According to DFT-PBE, TaNbCSi (R3m, rhombohedral) has a ΔHf of -0.43 eV atom⁻¹.

According to SCAN, BaCaRu2O6 (I-42m, tetragonal) (remark: doubtful: it includes the strain energy of another functional's geometry) has a ΔHf of -1.99 eV atom⁻¹.

According to DFT-r2SCAN, InGa5P6 (P3m1, trigonal) has a ΔHf of -0.46 eV atom⁻¹.

At the PET-MAD-S 1.6 (machine-learned potential) level, Sc2InY2N5 (Immm, orthorhombic) shows a ΔHf of -1.64 eV atom⁻¹.